r2SCAN+rVV10 gives GaN(0001):F (3 F per 4 top Ga) + 5.7 HF nm⁻² (A = 1.05 nm² per surface cell) (remark: a rebuilt layer, which a real surface needn't reach; from a provisional projection; the polar slab has an unscreened field) an average ICOHP of the H-N bonds for added H coordinated to 1 N of -8.88 eV and a mean hydrogen–nitrogen bond order (ICOBI) for added hydrogen bound to 1 N of 0.82.